r2SCAN+D3(BJ) run on monoclinic HgZnMg2SeTe3 [Pm, no. 6] (remark: doubtful: it includes the strain energy of another functional's geometry) finished: mixing enthalpy with respect to Pm Mg2Hg2SeTe3 and Pm Mg2Zn2SeTe3 = 7.055 meV atom⁻¹